- BaLaO₆Ti₂ (P4/mmm), Y at the Ba position (Y(Ba)), substitution level 1/4: PBEsol substitution energy 0.98 eV
- Ge₃Si₁₀Sn (R3m), In at the Ge position (In(Ge)) (site 2 of 3), substitution level 1/9: PET-MAD-S 1.6 (machine-learned potential) substitution energy 0.75 eV